{"formula": "LaCuS2", "sg": "P21/c", "case": "at 8 GPa", "xc": "r2SCAN", "calculated band gap [eV]": 1.41}
{"formula": "trigonal ordered Mg0.5Zn0.5Se", "sg": "P3m1, no. 156", "xc": "PBEsol", "lowest optical phonon at the zone centre (negative if imaginary) [cm⁻¹]": 50.10, "mean electronic relative permittivity": 5.978, "long-wavelength refractive index (mean over directions)": 2.445}
{"formula": "SnSiO4", "sg": "Cmmm", "case": "+2% biaxial strain in the (001) plane", "xc": "PBEsol", "calculated band gap [eV]": 1.77}
{"formula": "cubic ordered Si0.125Ge0.875", "sg": "P-43m, no. 215", "xc": "HSE03", "calculated band gap [eV]": 0.63}
{"formula": "orthorhombic Ag2O3", "sg": "Fdd2, no. 43", "case": "-1.5% axial strain in the [001] direction", "xc": "PBE", "remark": "doubtful", "hole mass (harmonic mean over directions) [m_e]": 3.107}
{"formula": "wurtzite AlAs", "sg": "P63mc, no. 186", "xc": "PBE", "elastic constant C33 [GPa]": 141.3, "elastic constant C44 [GPa]": 31.67}
{"formula": "orthorhombic In2AlAs3", "sg": "C222, no. 21", "xc": "r2SCAN", "remark": "doubtful: it includes the strain energy of another functional's geometry", "formation energy [eV/atom]": -0.46}
{"formula": "orthorhombic Ge2BiGa3Se8", "sg": "C222, no. 21", "case": "lattice parameters set to Ge2BiSb3Se8 values", "xc": "LDA", "calculated band gap [eV]": 0.00}
{"formula": "rhombohedral IrCo", "sg": "R-3m, no. 166", "case": "+1.6% axial strain in the [11-20] direction", "xc": "AM05", "remark": "not the ground state", "density of states within about 0.2 eV of the Fermi level [states/eV per atom]": 1.386, "mean Fermi velocity [10⁵ m/s]": 3.966, "spin polarisation near the Fermi level [%]": -7.21, "largest spin moment on one atom [μB]": 1.327, "energy relative to the unstrained cell [meV/atom]": 4.647, "uniaxial stress, positive in tension [GPa]": 7.393}
{"formula": "Pt2RuIrSi4", "sg": "Pm", "case": "at 12 GPa", "xc": "LAK", "magnetic moment [μB/atom]": 0.03}
{"formula": "orthorhombic ordered W0.25Mo0.75Se2", "sg": "Pmm2, no. 25", "case": "under biaxial strain of +1.5% in the (010) plane, other dimensions fixed", "xc": "r2SCAN+rVV10", "mean distance to the nearest neighbour [Å]": 2.542, "shortest distance from W to its first shell of neighbours [Å]": 2.538, "longest distance from W to its first shell of neighbours [Å]": 2.545}
{"formula": "rhombohedral PbLi6Sc", "sg": "R-3m, no. 166", "xc": "PET-OMat-S (machine-learned potential)", "volume [Å³/atom]": 19.8}
{"formula": "tetragonal PNbS4", "sg": "I-4, no. 82", "xc": "PBEsol", "volume [Å³/atom]": 24.4}
{"formula": "H2MnFeO4", "sg": "Pmc21", "case": "-0.5% uniaxial strain along [010]", "xc": "r2SCAN", "density of states within about 0.4 eV of the Fermi level [states/eV per atom]": 0.228, "spin polarisation near the Fermi level [%]": -100, "largest spin moment on one atom [μB]": 3.991, "energy relative to the unstrained cell [meV/atom]": 0.142, "uniaxial stress, positive in tension [GPa]": -0.745}
{"formula": "monoclinic HgNiAs2O7", "sg": "C2/c, no. 15", "xc": "PBE+U", "magnetic moment [μB/atom]": 0.18}
{"formula": "Hg4ZnSe5", "sg": "R3m", "xc": "Stillinger-Weber (force field)", "volume [Å³/atom]": 26.9}
{"formula": "Ba2SrWO6", "sg": "R-3", "xc": "PET-MAD-S 1.6 (machine-learned potential)", "volume [Å³/atom]": 15.8}
{"formula": "hexagonal V2STe2", "sg": "P-6m2, no. 187", "case": "ferromagnetic (0001) sheets with alternating magnetization", "xc": "optB86b-vdW", "magnetic moment [μB/atom]": 0.24}
{"formula": "cubic Cu2NiAl", "sg": "Fm-3m, no. 225", "xc": "r2SCAN+rVV10", "density of states within about 0.2 eV of the Fermi level [states/eV per atom]": 0.392, "mean Fermi velocity [10⁵ m/s]": 8.248}
{"formula": "trigonal MgPb2S2Se", "sg": "P3m1, no. 156", "case": "lattice parameters set to MgCd2S2Se values", "xc": "HSEsol", "calculated smallest direct gap [eV]": 0.853}
{"formula": "trigonal ordered In0.5Ga0.5S0.25Se0.75", "sg": "P3m1, no. 156", "case": "biaxially strained by -1% in the (0001) plane", "xc": "PBE+D3(BJ)", "remark": "doubtful", "lattice constant c [Å]": 16.36}
{"formula": "LiV2O4", "sg": "P21/m", "case": "-4.5% uniaxial strain along [001], other dimensions held", "xc": "PBEsol", "magnetic moment [μB/atom]": 0.42}
{"formula": "orthorhombic ordered Mg0.75Zn0.25O", "sg": "Cmmm, no. 65", "case": "-2.4% axial strain in the [010] direction", "xc": "HSE06@PBE", "calculated smallest direct gap [eV]": 5.085}
{"formula": "SrNi2As2", "sg": "P4/nmm", "xc": "optB88-vdW", "density of states within about 0.2 eV of the Fermi level [states/eV per atom]": 0.686}
{"formula": "cubic RhSn", "sg": "P213, no. 198", "case": "-1% axial strain in the [110] direction", "xc": "PET-MAD-S 1.6 (machine-learned potential)", "energy relative to the unstrained cell [meV/atom]": 0.768, "uniaxial stress, positive in tension [GPa]": -1.483}
{"formula": "tetragonal Ba2RuNbO6", "sg": "P4/mmm, no. 123", "xc": "MACE-MPA-0 (machine-learned potential)", "remark": "without LO-TO splitting", "highest zone-center phonon [cm-1]": 568}
{"formula": "LiFeP2O7", "sg": "P21", "case": "no spin", "xc": "PBE", "remark": "doubtful", "energy relative to the ferromagnetic start [meV per Fe atom]": 1195}
{"formula": "monoclinic ScVAs2Br2", "sg": "Pm, no. 6", "xc": "PBE+D3(BJ)", "remark": "doubtful", "electron effective mass [m_e]": 2.04}
{"formula": "monoclinic CdZn2O3", "sg": "Cm, no. 8", "case": "+2% axial strain in the [010] direction", "xc": "PBEsol", "longest distance from Zn to its first shell of neighbours [Å]": 2.038, "mean transverse strain [%]": -0.762}
{"formula": "Al2PAs", "sg": "P3m1", "case": "on the lattice of Ga2PAs", "xc": "GFN1-xTB (tight binding)", "shear modulus (Hill average) [GPa]": 29.97, "Young's modulus (Hill average) [GPa]": 73.76, "elastic constant C11 [GPa]": 89.55, "elastic constant C12 [GPa]": 30.05, "elastic constant C13 [GPa]": 17.02, "elastic constant C33 [GPa]": 103.5}
{"formula": "monoclinic ordered Sn0.125Si0.875C", "sg": "Cm, no. 8", "case": "-1.5% axial strain in the [001] direction", "xc": "LDA", "hole mass (harmonic mean over directions) [m_e]": 0.773}
{"formula": "Hf2VNbN4", "sg": "P-6m2", "xc": "PET-MAD-S 1.6 (machine-learned potential)", "remark": "without LO-TO splitting", "highest zone-center phonon [cm-1]": 698}